| Crystal | Symmetry | Theory | Real part of the dielectric function at 633 nm | Dielectric loss factor ε″ at 633 nm wavelength |
|---|---|---|---|---|
| Cu1 La2 Si1 | Amm2 | DFT-r2SCAN | 3.1 | 19 |